indium diffusion along the Σ5 (210)[001] symmetric tilt grain boundary in fcc iridium by r2SCAN meta-GGA (remark: this method missed its lab check) -> ΔE for moving the solute from its most stable bulk Ir site to the segregation site (negative = downhill) -1.12 eV